sapphire (Al$_2$O$_3$), vacancy–Cl defect pair ($\mathrm{V_{O}}$–$\mathrm{Cl_{O}}$), charge 0, spin 1/2, about C1 symmetry, nucleus: Al with 5 O at 1.82 to 2.06 Å, 2.56 Å from the atom with the most spin by DD-PBE0 on HSE06 geometries (remark: the isotropic part lacks core polarization) => isotropic ²⁷Al hyperfine coupling a 459 MHz, axial ²⁷Al hyperfine coupling b (A∥ = a + 2b) 22.8 MHz
wurtzite AlN (P63mc), Si on Al's site, charge 0, spin 1/2, about Cs symmetry, nucleus: Al with 4 N at 1.88 to 1.90 Å, 3.15 Å from the atom with the most spin by DD-PBE0 on HSE06 geometries (remark: this charge is never the stable one; the isotropic part lacks core polarization) => isotropic ²⁷Al hyperfine coupling a 70.1 MHz, axial ²⁷Al hyperfine coupling b (A∥ = a + 2b) 2.54 MHz